Simulation summary

AgAs2 in P21/c, #14 / r²SCAN / hole mass (harmonic mean over directions) 0.405 m_e